crystal & symmetry & case & theory & remark & substitutional energy [eV] \\
\hline
NiAs-type AlP & P63/mmc & Sn substituting for P, 1 in 18 & mBEEF & doubtful: it includes the strain energy of another functional's geometry & 2.5 \\
B5N2P2As & I-4m2, tetragonal & aluminum incorporated on the boron sublattice (Al_B) (next to 2 N), 1/25 substitution & DFT-PBEsol & - & -0.2 \\